Calculated properties

hydroxylated α-cristobalite SiO₂(101) (single silanols, 4.9 OH/nm²), C atom (in C10H24MoN3; bonded to 3 H and N; one of 2 alike) of the adsorbed product of the step O-H* + Mo(NtBu)2(NMe2)2 → O-Mo(NtBu)2(NMe2)* + HNMe2, θ = 0.61 nm⁻² / PBEsol ΔSCF on r²SCAN+rVV10 geometries (remark: its lab check passed, but had no case like this; the product may have lower forms) / core-level C 1s binding energy (from the vacuum level of the adsorbate-free surface, calibrated to one measured line): 291.18 eV